Ba₃Fe₂HfO₉ (barium iron hafnium oxide) [P3̄m1] by r²SCAN+U => mean Bader atomic volume of barium 20.6 Å3, mean Bader atomic volume of iron 7.2 Å3, mean Bader atomic volume of hafnium 9.7 Å3, mean Bader atomic volume of oxygen 12.3 Å3
Rb₃PuO₄(OH)₂·H₂O [P2₁/c] by r²SCAN+U => hull distance 0.0 meV atom⁻¹, crystal density 4.71 g/cm³
CaLaNi₆Pd₂B₂ [P6/mmm] by DFT (r2SCAN) => size of the La NMR quadrupolar coupling C_Q 58.0 MHz, highest zero-field quadrupole resonance frequency of the La nuclei 12.4 MHz, V_zz at the Ni nucleus -3.48 ×10²¹ V/m², η_Q(Ni) 0.67, size of the Ni NMR quadrupolar coupling C_Q 13.6 MHz, highest zero-field quadrupole resonance frequency of the Ni nuclei 7.31 MHz
Sr₃Pd₂Si₄ (strontium palladium silicide) [C2/m] by DFT (r2SCAN) => V_zz at the Pd nucleus -10.5 ×10²¹ V/m², η_Q(Pd) 0.48, size of the Pd NMR quadrupolar coupling C_Q 168 MHz, highest zero-field quadrupole resonance frequency of the Pd nuclei 48.3 MHz
BaMg₂GaSi (barium magnesium gallium silicide) [I4mm] by DFT (r2SCAN) => V_zz at the Si nucleus 1.94 ×10²¹ V/m², η_Q(Si) 0.00
intermetallic Y₃Zn₂Al₄ [C2/m] by DFT (r2SCAN) => Drude plasma energy ħΩ_p 4.14 eV, rms electron group velocity at E_F 5.26 ×10⁵ m/s, product of electrical resistivity ρ and carrier mean free path λ 16.2 ×10⁻¹⁶ Ω m², smallest principal plasma frequency 3.86 eV, maximum Drude plasma frequency 4.54 eV, ρλ product along the best axis 13.7 ×10⁻¹⁶ Ω m²
Y₃Pt₂Ge₃ (yttrium platinum germanide) [Cmcm] by DFT (r2SCAN) => DOS(E_F) 0.24 per eV per atom
BiZnCl5 [C2/c] by r²SCAN+rVV10 => mean atomic volume 29.3 Å^3/atom